First-principles data

According to r2SCAN meta-GGA, the Mn-Fe-Ga compound Mn4FeGa (C2/m) has a ΔHf of -0.11 eV per atom.
At the r2SCAN meta-GGA level, Nb4O9(O2) (P1) shows an average volume per atom of 11.8 Å3/atom.
At the r²SCAN0 level, Ba3Si6O12N2 (P-3) shows a magnetization M of 0.00 μB per atom.
At the r²SCAN+rVV10 level, CsBa3(CN2)(N3)F4 (Cmme) shows an average volume per atom of 18.8 Å3/atom.
At the r2SCAN meta-GGA level, GaTaN2 (R3m) shows an average volume per atom of 11.0 Å3/atom.
At the HSE06 with spin-orbit coupling level, the sodium bismuth sulfide Na7BiS2 (I41md) shows an Eg,dir − Eg (HSE06+SOC) of 0.00 eV and a HSE06 energy gap without minus with spin-orbit interaction of 0.34 eV.
According to G0W0@r²SCAN, before the exciton, Dy4O5S (P-3m1) (remark: 4f levels left out) has a calculated fundamental gap from G0W0 without electron–hole interaction of 4.95 eV.
At the r²SCAN+rVV10 level, Ge17P6Te3 (R-3c) shows an average volume per atom of 21.4 Å3/atom.
At the r2SCAN meta-GGA level, Sr4Ti3GeO12 (P4/m) shows an optical dielectric constant calculated with r2SCAN of 5.18.
According to r2SCAN meta-GGA, the aluminum zirconium nitride AlZr3N2 (P63/mmc) has a bulk elastic modulus of 177 GPa.
At the r2SCAN meta-GGA level, the (10-14) surface of DyBO3 (R-3c) shows a γ_surf of 0.91 J m-2.
According to HSE06 hybrid DFT, δ-tungsten trioxide has a calculated bandgap energy of 2.99 eV. In the lab, WO3 (P-1) shows a band gap of 2.6 eV (δ (triclinic), before transition to ε phase near -40 C).
At the r2SCAN meta-GGA level, Cs2La4Y2Ge5Se7 (P1) shows a crystal density of 4.98 g cm⁻³, a signed distance to the hull of all other phases (positive above) of 147 meV per atom, a cohesive energy (E_coh) of 4.61 eV per atom and a N(EF) of 0.10 per eV per atom.
According to r²SCAN+rVV10, the lithium silver vanadium sulfide LiAg2VS4 (I-4) has a crystal density of 3.96 g cm⁻³, a signed distance to the hull of all other phases (positive above) of 18 meV per atom and a cohesive energy (E_coh) of 3.87 eV per atom.
According to HSE06 with spin-orbit coupling, MgHgCd2Se4 (I-42m) has an Eg,dir − Eg (HSE06+SOC) of 0.00 eV and a HSE06 energy gap without minus with spin-orbit interaction of 0.13 eV.
At the r2SCAN meta-GGA level, the Cs-Sc-Rh-Sn compound CsSc3Rh2Sn (I4/mmm) shows a calculated bandgap energy of 0.00 eV.
According to r²SCAN+rVV10, the Na-Nb-In compound NaNb8In (P4/nmm) has a ΔHf of -0.01 eV per atom.
According to r2SCAN meta-GGA, EuSn(BO3)2 (R-3) has a crystal density of 5.41 g cm⁻³ and a cohesive energy (E_coh) of 6.07 eV per atom.
At the r2SCAN meta-GGA level, the scandium zirconium nitride ScZr11N16 (P-4) shows a bulk elastic modulus of 213 GPa.
At the r2SCAN meta-GGA level, a (001)-oriented surface of V-Mn-Fe compound V7Mn6Fe2 (I4/mmm) shows a work function φ of 3.96 eV.
According to r²SCAN+rVV10, magnesium sesquicarbide (Pnnm) has a ΔHf of 0.06 eV per atom. As measured, Mg2C3 (Pnnm) has a formation enthalpy of 0.165 eV/atom (298 K).
According to r²SCAN+rVV10, MgAl2SiN4 (P21) has a crystal density of 3.22 g cm⁻³, a signed distance to the hull of all other phases (positive above) of 24 meV per atom and a cohesive energy (E_coh) of 5.69 eV per atom.
According to r2SCAN meta-GGA, cubic Laves phase HfW2 has a crystal density of 16.62 g cm⁻³, a signed distance to the hull of all other phases (positive above) of -166 meV per atom, a cohesive energy (E_coh) of 7.60 eV per atom and a N(EF) of 0.36 per eV per atom. Experiment gives it a density of 17.03 g/cm³ (Cu2Mg type).
At the r2SCAN meta-GGA level, the silicon diselenide (100) surface (Ibam) shows a γ_surf of 0.04 J m-2.